ZrPbO3 in Pbam, Al substituting for Pb, Wyckoff position 4h, coordinated by 8 O at 2.73 Å on average by DFT-r2SCAN → nearest-neighbour Al–O distance, charge state -1 1.78 Å, displacement of Al from the lattice site in charge state -1 0.74 Å